Calculated properties

HSE06 run on (100)-oriented SrHF surface (space group P4/nmm, No. 129), 14.3 Å thick film finished: calculated band gap = 3.87 eV
r²SCAN run on InGaO3 II, Ni-for-In substitution, 1 out of 6 finished: cell length a = 3.296 Å, c = 11.99 Å, mean dopant–neighbour distance over the 6 closest atoms = 2.022 Å, per-atom volume change ΔV/V0 = -2.656 %
HSE06 run on (110)-oriented Rb2NaRhF6 surface (space group Fm-3m, No. 225), 12.0 Å thick film finished: calculated direct band gap = 3.987 eV
PBEsol run on Co2PdNi (space group I-4m2) finished: E_f = 0.07 eV per atom
HSE06+D3(BJ) run on HfZr2S3Te3 (space group P1, No. 1), two-dimensional crystal, 1 ML finished: calculated band gap = 0.35 eV
PBEsol run on delafossite PdCoO2 (space group R-3m), As substituting for O, 1 in 14 (remark: doubtful) finished: density of states within about 0.4 eV of the Fermi energy = 0.620 states/eV per atom
r²SCAN run on (100)-oriented Ir8Rh2Co surface (space group C2/m, No. 12), 13.2 Å thick film finished: work function Φ = 4.84 eV
PBEsol run on HfZrNb2N4 (space group C2/m, No. 12) finished: E_f = -1.56 eV per atom